Experimentally, AgGaTe2 (I-42d) has a thermal conductivity of 1 W/(m K) (chalcopyrite, 300 K).
Q: What does r²SCAN+rVV10 give for chalcopyrite AgGaTe2 (temperature: 300)?
A: The lattice thermal conductivity in its best direction at 300 K by the Boltzmann equation in r2SCAN is 1.59 W/(m K), the mean lattice thermal conductivity with one isotope of each element at 300 K by the Boltzmann equation in r2SCAN is 1.58 W/(m K), the share of the heat-carrying phonons' scattering that is by four-phonon collisions at 300 K by the Boltzmann equation in r2SCAN is 26.6 %, the free path beyond which half of the heat is carried at 300 K by the Boltzmann equation in r2SCAN is 40.2 nm, the lattice thermal conductivity along a at 300 K by the Boltzmann equation in r2SCAN is 1.59 W/(m K) and the lattice thermal conductivity along b at 300 K by the Boltzmann equation in r2SCAN is 1.59 W/(m K).